Calculations on the point defect Si_Al (site 1 of 2) in ordered In0.5Al0.5BP2 [#38] (site fraction 1/4) with r²SCAN yield a lattice constant a of 3.531 Å, a lattice constant b of 7.157 Å, a lattice constant c of 21.18 Å, a mean distance from the doped site to its 4 nearest neighbours of 2.276 Å and a change in volume per atom of -0.785 %.
Calculations on the point defect Se_Mo^{×} in TaMoS2Se2 [#187] (supercell size: 24 atoms) with PBE+rVV10L yield a density of states within about 0.4 eV of the Fermi level of 0.520 states/eV per atom.
Calculations on a neutral Nb vacancy in NbSiC2 [P63mc] (32-atom cell) with optB88-vdW yield a density of states within about 0.4 eV of the Fermi level of 0.322 states/eV per atom.
With HSE, we obtain for scandium zirconate [#148] a calculated band gap of 5.57 eV.
Calculations on the point defect Vac_Pd^{×} in platinum palladium silicide (PtPdSi) [#157] (supercell size: 27 atoms) with GGA-PBE yield a mean outward shift of the defect site's first shell of neighbours of -0.015 Å and a largest shift of a host atom of 0.122 Å.
With PET-OMat-S (machine-learned potential), we obtain for the point defect Ga_As^{×} (site 3 of 3) in Ga6PAs3Sb2 [#1] (24-atom supercell, elemental reference states) a formation energy of 1.36 eV.
With PW91, we obtain for a two-dimensional (2D) nanosheet of SnBiSbTe4 [#160] (1-layer-thick film) a calculated band gap of 0.71 eV.
Calculations on the (11-20) surface of TiNbCN [R3m] (7.7 Å film) with r²SCAN yield a surface energy of 3.10 J/m².